ordered In$_{0.8}$Ga$_{0.2}$N (space group Imm2, orthorhombic) | HSE06 | lattice parameter a: 3.447 Å | unit cell dimension b: 17.32 Å | cell length c: 4.884 Å | density ρ: 6.824 g cm⁻³ | avg. NN distance r$_{NN}$: 2.073 Å | shortest interatomic contact: 1.956 Å